Calculated properties

With r2SCAN meta-GGA, we obtain for an yttrium-for-zinc substitution in zincite (zinc(II) oxide) (charge +1) a distance from Y to O (the 3 nearest O) of 2.13 Å, a stretching force constant between Y and O (the 3 nearest O) of 10.4 eV/Å², a distance from Y to O (the 4th nearest O) of 2.16 Å and a stretching force constant between Y and O (the 4th nearest O) of 8.8 eV/Å².

With r2SCAN meta-GGA, we obtain for an yttrium-for-hafnium substitution in monoclinic hafnia (No. 14) (charge -1) a distance from Y to O (the 2 nearest O) of 2.16 Å, a stretching force constant between Y and O (the 2 nearest O) of 6.5 eV/Å², a distance from Y to O (the 3rd nearest O) of 2.23 Å, a stretching force constant between Y and O (the 3rd nearest O) of 4.8 eV/Å², a distance from Y to O (the 4th nearest O) of 2.27 Å and a stretching force constant between Y and O (the 4th nearest O) of 3.4 eV/Å².